Within BEEF-vdW, Nb4InSiC2 (space group P-6m2) is found to have a volume of 15.0 Å³ per atom.
Within DFT-PBEsol, HfZrO₄ (space group P4̄m2) is found to have a volume of 10.9 Å³ per atom.
Within HSE06+D3, ZrTiF₄ (space group Pm) is found to have a volume of 12.8 Å³ per atom.
Cd₂ZnTe₃ (space group P3m1) was studied in Stillinger-Weber (force field), where its volume equals 31.9 Å³ per atom.
Within TM, LaYV₂O₈ (space group I4̄m2) (external pressure of 9 GPa) is found to have a volume of 13.4 Å³ per atom.
Within BEEF-vdW, Zr2SiAsTe2 (space group P-4m2) (+2.25% biaxial strain in the (001) plane) is found to have a volume of 24.7 Å³ per atom.
SrMgZn2Ge2 (space group P-3m1) was studied in DFT-PBEsol, where its volume equals 20.2 Å³ per atom.
Within DFT-r2SCAN, CdZn₂SeS₂ (space group Cc) is found to have a volume of 22.4 Å³ per atom.